Computed values

* C15 TaV2: DFT-r2SCAN energy given off on taking up N2 6.07 eV per molecule, mass that the first step takes up as N2 4.1 %
* Mn5FeCo4 (P4/mmm, tetragonal): DFT-r2SCAN energy given off on taking up N2 2.01 eV per molecule, mass that the first step takes up as N2 5.5 %
* MnCo (Pm-3m, cubic): DFT-r2SCAN energy given off on taking up N2 2.01 eV per molecule, mass that the first step takes up as N2 4.1 %
* Mn24Co5 (C2, monoclinic): DFT-r2SCAN energy given off on taking up N2 3.10 eV per molecule, mass that the first step takes up as N2 3.0 %